Cs$_{2}$KHgInTeS$_{3}$ (P2$_{1}$/c, No. 14)
functional: r²SCAN
calculated band gap: 2.05 eV